When InAl₃PSb₃ [No. 25] is calculated with PET-OMat-S (machine-learned potential), the formation energy is -0.19 eV/atom. When Zn₂Hg₂SSe₃ [No. 156] is calculated with GGA-PBEsol, the formation energy is -0.41 eV/atom. We ran LDA on Ta₂CN [No. 156] and found that its formation energy is -0.63 eV/atom. When In₄GaAs₄Sb [No. 160] is calculated with r²SCAN+D3(BJ), the formation energy is -0.30 eV/atom. When K₂SrSnTe₄ [No. 121] is calculated with LDA (remark: doubtful: it includes the strain energy of another functional's geometry), the formation energy is -0.90 eV/atom. We ran r²SCAN+rVV10 on CdRhPdZn [F-43m] and found that its formation energy is -0.38 eV/atom. We ran MACE-MPA-0 (machine-learned potential) on Sr2TiSnO6 [I4/m] and found that its formation energy is -2.83 eV/atom. We ran rVV10 on LaZnAl [No. 44] (remark: doubtful: it includes the strain energy of another functional's geometry) and found that its formation energy is -0.43 eV/atom.